Compound & Space group & System & Method & Result & expt. \\
\hline
CsNb$_{3}$S$_{6}$ & P$\bar{6}$2m & - & DFT (r2SCAN) & width of the clear window above the lowest plasmon 1.24 eV; width of the hyperbolic range of photon energy 0.57 eV; chroma C* 10; lightness L* 58; redness a* 0.00; yellowness b* -10 & - \\
GeH & P63/mmc & - & DFT (r2SCAN) & mean electron mass 0.09 m_e & - \\
tellurium dioxide (TeO$_{2}$) & P2$_{1}$/c & - & r2SCAN+rVV10 & lowest optical vibration 62 cm⁻¹; highest vibration at Γ, with the longitudinal shift 778 cm⁻¹; total width of the hyperbolic ranges 469 cm⁻¹ & - \\
BaAuGe & P$\bar{6}$m2 & - & DFT (r2SCAN) & phonon-limited resistivity at 300 K 67.5 μΩ cm & - \\
RbNa$_{2}$Ag$_{3}$As$_{2}$ & R$\bar{3}$m & - & r2SCAN+rVV10 & energy of formation -0.38 eV/atom & - \\
PbBiAs & P3m1 & - & r2SCAN+rVV10 & energy of formation -0.05 eV/atom & - \\
SbAsOSe$_{2}$ & P2$_{1}$/c & - & r2SCAN+D4 & holes' least distance to the next band, among the states near their edge 0.00 eV; hole mass in the lightest direction 0.67 mₑ; hole mass in the heaviest direction 2.60 mₑ; holes' distance to the next band at their edge 0.04 eV; mean hole mass within the layers 0.70 mₑ; distance from the electrons' edge to the other spin's 0.00 eV & - \\
LiAuIn$_{4}$ & P4/nbm & - & DFT (r2SCAN) & net moment 0.00 μB/atom & - \\
KSrTa$_{2}$O$_{6}$ & P4/mmm & - & DFT (r2SCAN) & width of the clear window above the lowest plasmon 2.93 eV; width of the hyperbolic range of photon energy 0.00 eV; chroma C* 44; lightness L* 18; redness a* 42; yellowness b* -13 & - \\
LiCr$_{2}$SbO$_{6}$ & R3 & - & r2SCAN+U & net moment 0.60 μB/atom & - \\
LiPdIn2 & Fm-3m & - & DFT (r2SCAN) & share of sunlight that a flat surface absorbs 32 %; plasmonic quality −ε1/ε2 at 633 nm 0.00; reflectance at 633 nm 53 %; transmittance of daylight through a film 10 nm thick 20 %; contrast of the reflectance between polarisations at 633 nm 0 points; ratio of the second-greatest to the greatest of the three principal plasma energies 1 & - \\
Ba$_{2}$Au$_{3}$Ge$_{5}$ & P$\bar{4}$m2 & - & a learned potential, Reuss's bound at 300 K, on a structure that the potential relaxed and DFT didn't & Reuss bulk modulus at 300 K by a learned potential 73.8 GPa & - \\
Ti$_{2}$Au$_{2}$Cd$_{5}$ & I4/mmm & - & r2SCAN+rVV10, from the Fermi surface & mean plasma frequency 5.13 eV & - \\
Au$_{3}$In & Pmmn & element: Au & DFT (r2SCAN) & mean screening shift of Au 4f7/2 0.08 eV & - \\
SnGeOF$_{2}$ & C2/m & - & the Bethe-Salpeter equation (on r2SCAN's bands) & total oscillator strength of the first bright exciton 2.57 per nm³; height of the lowest singlet exciton above the lowest triplet 612.9 meV; best-polarised oscillator strength of the first bright exciton 7.7 per nm³; binding energy of the lowest singlet exciton by the Bethe-Salpeter equation 0.645 eV; height of the first bright exciton above the lowest singlet 77 meV; separation of the lowest singlet from the first that isn't dark 77 meV & - \\
Cs$_{2}$HfOSe$_{2}$ & Cmcm & - & r2SCAN+rVV10 & theoretical band gap 2.50 eV & - \\
zinc chloride (ZnCl$_{2}$) & I$\bar{4}$2d & - & rev-vdW-DF2 & energy of formation -1.28 eV/atom & formation enthalpy = -415.3 kJ/mol, or -1.435 eV/atom (α, 298 K) \\
Sr$_{2}$Y$_{3}$As$_{3}$ & I4/mmm & - & r2SCAN+rVV10 & energy of formation -1.32 eV/atom & - \\
Cd$_{2}$TeI$_{2}$ & I$\bar{4}$m2 & start: r²SCAN & G0W0@r2SCAN & least direct gap by G0W0 from r2SCAN 2.96 eV; excess of the least direct gap over the band gap by G0W0 from r2SCAN 0.00 eV & - \\
dicobalt phosphide (Co$_{2}$P) & Fm$\bar{3}$m & - & DFT (r2SCAN) & density 7.43 g/cm³; cohesive energy 4.73 eV/atom; states at Fermi level 0.445 per eV per atom & Co2P (Pnma): density = 7.55 g/cm³ (theoretical density) \\
YCdTlPb & Pmmm & - & PBEsol, Reuss's bound at 300 K & Reuss bulk modulus at 300 K by PBEsol 54.2 GPa & - \\
ferrielectric CIPS & - & - & r2SCAN+rVV10 & theoretical band gap 1.92 eV & - \\
Tl$_{3}$TaO$_{4}$ & P6$_{3}$/m & - & DD-r2SCANH with spin-orbit coupling & excess of the least direct gap over the band gap by DD-r2SCANH 0.03 eV & - \\
Nb3Ge2 & P4/mbm & - & DFT (r2SCAN) & theoretical band gap 0.00 eV & - \\
LiAsTe$_{2}$ & Fd$\bar{3}$m & - & DFT (r2SCAN) & volume 25.6 Å³/atom & - \\
gallium(III) sulfide (Ga$_{2}$S$_{3}$) & C2 & - & DFT (PBEsol) & density 3.76 g/cm³ & Ga2S3 (α, monoclinic, Cc): density = 3.74 g/cm³ \\
Cs$_{2}$BiReO$_{6}$ & P$\bar{1}$ & - & DFT (r2SCAN) & net moment 0.00 μB/atom & - \\
BaC2O2N2 & R-3c & - & r2SCAN+rVV10 & change of the mean refractive index with pressure 13.17 10⁻³ per GPa; largest acousto-optic figure of merit for longitudinal sound 10.69 10⁻¹⁵ s³/kg; largest Brillouin figure n⁷p²/ρv 324.6 10⁻⁹ m² s/kg & - \\
palladium selenite (PdSeO$_{3}$) & C2/m & - & an optimally tuned hybrid (PBE-based, with a spin-orbit correction) & theoretical excess of the least direct gap over the band gap, by the optimally tuned hybrid 0.00 eV & - \\
Cs$_{2}$TaO$_{3}$F & Cmmm & - & r2SCAN+rVV10 & energy of formation -2.82 eV/atom & - \\
Sr$_{3}$Au$_{2}$ & R$\bar{3}$ & wavelength: 633, thickness: 10 & DFT (PBEsol) & least plasma energy over polarisations 2.03 eV; ratio of the second-greatest to the greatest of the three principal plasma energies 0.77; reflectance at 633 nm 68 %; plasmonic quality −ε1/ε2 at 633 nm 1.03; lightness L* 85; redness a* -2 & - \\
RbCu$_{3}$S$_{2}$ & C2/m & - & hybrid DFT (HSE06) & theoretical band gap 1.52 eV & - \\